{"formula": "tetragonal P42/nmc HfO2 with Al and V substituting 9.38% and 9.38% of the cations, respectively", "case": "zero stress, one Hf26Al3V3O64 special quasirandom structure (SQS)", "xc": "PBEsol", "remark": "not checked against measurements; the tetragonal cell is distorted, and is tetragonal only on average", "minimum pseudocubic lattice parameter [Å]": 4.999, "intermediate axis length of the pseudocubic unit cell [Å]": 5.024, "longest pseudocubic lattice constant [Å]": 5.238}
{"formula": "S-substituted tetragonal HfO2 (P42/nmc) with S on 1.56% of the anion sites", "case": "no applied stress or strain, modeled with a Hf32O63S cell", "xc": "PBEsol", "remark": "not checked against measurements; the tetragonal cell is distorted, and is tetragonal only on average", "minimum pseudocubic lattice parameter [Å]": 5.093, "intermediate axis length of the pseudocubic unit cell [Å]": 5.108, "longest pseudocubic lattice constant [Å]": 5.249}
{"formula": "polar orthorhombic (Pca21) HfO2 with In on 6.25% of the cation sites and compensating vacancies on 1.56% of the O sites", "case": "clamped to the polar phase's (111) plane at 0% biaxial strain, in its own lowest orientation, one quasi-random Hf30In2O63 cell", "xc": "r2SCAN", "remark": "not checked against measurements", "minimum pseudocubic lattice parameter [Å]": 5.040, "intermediate axis length of the pseudocubic unit cell [Å]": 5.074, "longest pseudocubic lattice constant [Å]": 5.255}
{"formula": "Y:HfO2 in the antipolar Pbca phase, 6.25 cation% Y, with compensating V_O on 1.56% of O sites", "case": "lattice-matched to the polar phase's (001) plane under -1% biaxial strain, own minimum-energy orientation, cation disorder from a single Hf30Y2O63 SQS", "xc": "PBEsol", "remark": "not checked against measurements", "minimum pseudocubic lattice parameter [Å]": 4.983, "intermediate axis length of the pseudocubic unit cell [Å]": 5.097, "longest pseudocubic lattice constant [Å]": 5.189}
{"formula": "antipolar orthorhombic (Pbca) ZrO2 with La on 12.5% of the cation sites and compensating vacancies on 3.12% of the O sites", "case": "clamped to the polar phase's (001) plane at 0% biaxial strain, in its own lowest orientation, one quasi-random Zr28La4O62 cell", "xc": "r2SCAN", "remark": "not checked against measurements", "minimum pseudocubic lattice parameter [Å]": 5.150, "intermediate axis length of the pseudocubic unit cell [Å]": 5.194, "longest pseudocubic lattice constant [Å]": 5.296}
{"formula": "Pbcn Hf0.5Zr0.5O2", "case": "lattice-matched to the polar phase's (011) plane under +2% biaxial strain, own minimum-energy orientation, cation disorder from a single Hf16Zr16O64 SQS", "xc": "LDA", "remark": "not checked against measurements", "minimum pseudocubic lattice parameter [Å]": 4.842, "intermediate axis length of the pseudocubic unit cell [Å]": 5.302, "longest pseudocubic lattice constant [Å]": 5.532}
{"formula": "tetragonal (P42/nmc) phase of ZrO2 doped with Sc on 12.5% of cation sites, with 3.12% of the O sites vacant for charge compensation", "case": "lattice-matched to the polar phase's (111) plane under -2% biaxial strain, own minimum-energy orientation, cation disorder from a single Zr28Sc4O62 SQS", "xc": "r2SCAN+rVV10", "remark": "not checked against measurements", "minimum pseudocubic lattice parameter [Å]": 5.068, "intermediate axis length of the pseudocubic unit cell [Å]": 5.083, "longest pseudocubic lattice constant [Å]": 5.144}
{"formula": "o-Hf0.5Zr0.5O2 (Pca2₁, polar) with 3.12% of O sites vacant and uncompensated", "case": "lattice-matched to the polar phase's (111) plane under +2% biaxial strain, own minimum-energy orientation, cation disorder from a single Hf16Zr16O62 SQS", "xc": "PBEsol", "remark": "not checked against measurements", "minimum pseudocubic lattice parameter [Å]": 5.068, "intermediate axis length of the pseudocubic unit cell [Å]": 5.081, "longest pseudocubic lattice constant [Å]": 5.286}
{"formula": "tetragonal P42/nmc Hf0.5Zr0.5O2 with Y and P substituting 6.25% and 6.25% of the cations, respectively", "case": "zero stress, one Hf14Zr14Y2P2O64 special quasirandom structure (SQS)", "xc": "r2SCAN", "remark": "not checked against measurements; the tetragonal cell is distorted, and is tetragonal only on average", "minimum pseudocubic lattice parameter [Å]": 5.089, "intermediate axis length of the pseudocubic unit cell [Å]": 5.120, "longest pseudocubic lattice constant [Å]": 5.207}
{"formula": "monoclinic (P21/c) HfO2 with Sr on 6.25% of the cation sites and Ta on 12.5% of the cation sites", "case": "stress-free, one quasi-random Hf26Ta4Sr2O64 cell", "xc": "HSE06", "remark": "not checked against measurements", "minimum pseudocubic lattice parameter [Å]": 5.151, "intermediate axis length of the pseudocubic unit cell [Å]": 5.188, "longest pseudocubic lattice constant [Å]": 5.314}
{"formula": "o-HfO2 (Pca2₁, polar) with 3.12% of O sites vacant and uncompensated", "case": "Hf32O62 supercell in its lowest-energy orientation, clamped to the +2% biaxially strained (111) plane of the polar phase", "xc": "PBEsol", "remark": "not checked against measurements", "minimum pseudocubic lattice parameter [Å]": 5.055, "intermediate axis length of the pseudocubic unit cell [Å]": 5.059, "longest pseudocubic lattice constant [Å]": 5.273}
{"formula": "antipolar Pbca phase of ZrO2 with Sr and Mo substituted on 6.25% and 6.25% of the cation sites, respectively", "case": "zero stress, one Zr28Sr2Mo2O64 special quasirandom structure (SQS)", "xc": "r2SCAN", "remark": "not checked against measurements", "minimum pseudocubic lattice parameter [Å]": 5.075, "intermediate axis length of the pseudocubic unit cell [Å]": 5.128, "longest pseudocubic lattice constant [Å]": 5.277}
{"formula": "La:Hf0.5Zr0.5O2 in the antipolar Pbca phase, 12.5 cation% La, with compensating V_O on 3.12% of O sites", "case": "lattice-matched to the polar phase's (111) plane under -2% biaxial strain, own minimum-energy orientation, cation disorder from a single Hf14Zr14La4O62 SQS", "xc": "r2SCAN+rVV10", "remark": "not checked against measurements", "minimum pseudocubic lattice parameter [Å]": 5.038, "intermediate axis length of the pseudocubic unit cell [Å]": 5.142, "longest pseudocubic lattice constant [Å]": 5.260}
{"formula": "polar Pca2₁ phase of HfO2 with 6.25 cat.% Sc and compensating vacancies on 1.56% of O sites", "case": "lattice-matched to the polar phase's (111) plane under -1% biaxial strain, own minimum-energy orientation, cation disorder from a single Hf30Sc2O63 SQS", "xc": "LDA", "remark": "not checked against measurements", "minimum pseudocubic lattice parameter [Å]": 4.964, "intermediate axis length of the pseudocubic unit cell [Å]": 4.993, "longest pseudocubic lattice constant [Å]": 5.150}
{"formula": "monoclinic P21/c Hf0.75Zr0.25O2 with 6.25% cation-site Ca doping and 3.12% of O sites vacant for charge compensation", "case": "zero stress, one Hf23Zr7Ca2O62 special quasirandom structure (SQS)", "xc": "PBEsol", "remark": "not checked against measurements", "minimum pseudocubic lattice parameter [Å]": 5.121, "intermediate axis length of the pseudocubic unit cell [Å]": 5.199, "longest pseudocubic lattice constant [Å]": 5.291}
{"formula": "tetragonal (P42/nmc) Hf0.5Zr0.5O2 with Y on 12.5% of the cation sites and Mo on 6.25% of the cation sites", "case": "stress-free, one quasi-random Hf13Zr13Y4Mo2O64 cell", "xc": "PBEsol", "remark": "not checked against measurements; the tetragonal cell is distorted, and is tetragonal only on average", "minimum pseudocubic lattice parameter [Å]": 5.089, "intermediate axis length of the pseudocubic unit cell [Å]": 5.110, "longest pseudocubic lattice constant [Å]": 5.195}
{"formula": "vacancy-containing Hf0.5Zr0.5O2, antipolar o-phase (Pbca), 1.56% of O lattice sites unoccupied without compensation", "case": "lattice-matched to the polar phase's (111) plane under +2% biaxial strain, own minimum-energy orientation, cation disorder from a single Hf16Zr16O63 SQS", "xc": "LDA", "remark": "not checked against measurements", "minimum pseudocubic lattice parameter [Å]": 5.022, "intermediate axis length of the pseudocubic unit cell [Å]": 5.043, "longest pseudocubic lattice constant [Å]": 5.237}
{"formula": "ZrO2 with the monoclinic P21/c structure and dual cation substitution by La (9.38%) and V (9.38%)", "case": "zero stress, one Zr26La3V3O64 special quasirandom structure (SQS)", "xc": "PBEsol", "remark": "not checked against measurements", "minimum pseudocubic lattice parameter [Å]": 5.150, "intermediate axis length of the pseudocubic unit cell [Å]": 5.207, "longest pseudocubic lattice constant [Å]": 5.379}
{"formula": "Gd:HfO2 in the antipolar Pbca phase, 6.25 cation% Gd, with compensating V_O on 1.56% of O sites", "case": "lattice-matched to the polar phase's (111) plane under -3% biaxial strain, own minimum-energy orientation, cation disorder from a single Hf30Gd2O63 SQS", "xc": "PBEsol", "remark": "not checked against measurements", "minimum pseudocubic lattice parameter [Å]": 4.978, "intermediate axis length of the pseudocubic unit cell [Å]": 5.024, "longest pseudocubic lattice constant [Å]": 5.166}
{"formula": "polar orthorhombic (Pca21) Hf0.5Zr0.5O2 with Ba on 3.12% of the cation sites and compensating vacancies on 1.56% of the O sites", "case": "clamped to the polar phase's (111) plane at +2% biaxial strain, in its own lowest orientation, one quasi-random Zr16Hf15BaO63 cell", "xc": "LDA", "remark": "not checked against measurements", "minimum pseudocubic lattice parameter [Å]": 5.043, "intermediate axis length of the pseudocubic unit cell [Å]": 5.070, "longest pseudocubic lattice constant [Å]": 5.259}
{"formula": "antipolar Pbca phase of ZrO2 with Sr and Ta substituted on 6.25% and 12.5% of the cation sites, respectively", "case": "zero stress, one Zr26Ta4Sr2O64 special quasirandom structure (SQS)", "xc": "LDA", "remark": "not checked against measurements", "minimum pseudocubic lattice parameter [Å]": 4.999, "intermediate axis length of the pseudocubic unit cell [Å]": 5.042, "longest pseudocubic lattice constant [Å]": 5.221}
{"formula": "Mg:Hf0.75Zr0.25O2 in the antipolar Pbca phase, 3.12 cation% Mg, with compensating V_O on 1.56% of O sites", "case": "zero stress, one Hf23Zr8MgO63 special quasirandom structure (SQS)", "xc": "r2SCAN+rVV10", "remark": "not checked against measurements", "minimum pseudocubic lattice parameter [Å]": 5.000, "intermediate axis length of the pseudocubic unit cell [Å]": 5.068, "longest pseudocubic lattice constant [Å]": 5.222}
{"formula": "antipolar orthorhombic (Pbca) Hf0.75Zr0.25O2 with uncompensated vacancies on 6.25% of the O sites", "case": "stress-free, one quasi-random Hf24Zr8O60 cell", "xc": "LDA", "remark": "not checked against measurements", "minimum pseudocubic lattice parameter [Å]": 4.958, "intermediate axis length of the pseudocubic unit cell [Å]": 4.972, "longest pseudocubic lattice constant [Å]": 5.181}
{"formula": "polar orthorhombic (Pca21) Hf0.5Zr0.5O2 with Sr on 3.12% of the cation sites and compensating vacancies on 1.56% of the O sites", "case": "clamped to the polar phase's (111) plane at -1% biaxial strain, in its own lowest orientation, one quasi-random Zr16Hf15SrO63 cell", "xc": "PBEsol", "remark": "not checked against measurements", "minimum pseudocubic lattice parameter [Å]": 5.025, "intermediate axis length of the pseudocubic unit cell [Å]": 5.064, "longest pseudocubic lattice constant [Å]": 5.229}